DFT results

NaI·H2O in Pmma, No. 51 by r²SCAN+rVV10 shifted to the HSE06 gap → direct absorption edge (α = 1 μm⁻¹) 4.95 eV, theoretical absorption threshold measured from the band-gap energy 0.20 eV, direct absorption edge (α = 10 μm⁻¹) 5.67 eV, direct-transition absorption coefficient α(589 nm) 0.00 per μm, ideal solar conversion efficiency of a 0.5 micron thick PV cell without phonon-assisted absorption 0.0 %
CH3O4PZn in R-3, No. 148 by r²SCAN+rVV10 → conduction-band effective mass 1.10 m_0
OsK4O5 in C2, No. 5 by DFT-r2SCAN → average volume per atom 18.2 Å³ per atom
C20H12CuN2O4 in P2_1/c, No. 14 by r²SCAN+rVV10 → E above hull 228 meV atom⁻¹, cohesive energy per atom 5.48 eV/atom, calculated density 1.58 g/cm³
ErSeI in Pmmn by r²SCAN+rVV10 → in-plane electron effective mass 0.62 m_0, electron density-of-states effective mass 0.98 m_0, effective conduction band density of states (300 K) 2.4e+19 cm⁻³, energy offset of the second conduction band from the first 0.00 eV, effective mass of a hole (m*_h) 0.78 m_0, in-plane hole effective mass 0.71 m_0
ZnFeSb2 in P-3m1, No. 164 by DFT-r2SCAN (remark: metallic, and in good metals electrons carry most of the heat) → Pugh's ratio B/G 2.04, longitudinal sound velocity v_L 3.85 km/s, shear wave velocity 2.09 km/s, average speed of sound 2.34 km/s, Θ_D 253 K, minimum lattice thermal conductivity κ_min 0.59 W/m·K
AlFeMnCr in R3m, No. 160 by DFT-r2SCAN → bulk elastic modulus 104 GPa
PdNb5Ta4 in P4/mmm, No. 123 by DFT-r2SCAN → Ta 5d PDOS per atom integrated over occupied states 4.0, mean energy of the filled tantalum 5d states measured from the Fermi level -1.72 eV, Nb 4d PDOS per atom integrated over occupied states 4.3, mean energy of the filled niobium 4d states measured from the Fermi level -1.88 eV, Pd 4d PDOS per atom integrated over occupied states 9.1, mean energy of the filled palladium 4d states measured from the Fermi level -3.97 eV
NbGdNaKO5 in P4/nmm, No. 129 by r²SCAN + spin-orbit coupling → spin part of the magnetisation 0.62 T
Pt3Sc2Ge2 in Pbam, No. 55 by DFT-r2SCAN → ε_1 at 633 nm 12, imaginary part of the relative permittivity at 633 nm 28
ordered La3AsTe1.5S0.5 in C2/m, No. 12 by r²SCAN+rVV10 → dip position in the reflection spectrum 700 nm, dip reflectance 10 %
ZrVCo2 in Pnma by DFT-r2SCAN → mean atoms-in-molecules (AIM) basin volume for Zr 13.6 Å³, mean atoms-in-molecules (AIM) basin volume for V 11.0 Å³, mean atoms-in-molecules (AIM) basin volume for Co 15.5 Å³
CoSbO4 in Cmmm by r²SCAN+U → stiffness matrix element C11 555 GPa, stiffness matrix element C12 22.9 GPa, stiffness matrix element C13 133 GPa, stiffness matrix element C22 460 GPa, stiffness matrix element C23 159 GPa, stiffness matrix element C33 533 GPa
RbTa3O12Te2 in Pbcm, No. 57 by DFT-r2SCAN → Bader partial charge averaged over Rb sites 0.89 e, Bader partial charge averaged over Ta sites 3.06 e, Bader partial charge averaged over Te sites 2.44 e, Bader partial charge averaged over O sites -1.25 e
Rh3PdTe6 in R3, No. 146 by DFT-r2SCAN → bare intraband plasma frequency ħω_p 2.65 eV, minimum unscreened ħω_p over polarizations 2.59 eV, energy of the lowest-lying plasmon 18.44 eV, total solar absorptance of an opaque surface 45 %, visible light transmittance of a 10 nm film 21 %, energy width ΔE of the hyperbolic window 0.00 eV
Au5Ag3 in Cmmm, No. 65 by DFT-r2SCAN → reflectivity (450 nm) 38 %, reflectivity (550 nm) 84 %, reflectivity (633 nm) 93 %, reflectivity (650 nm) 93 %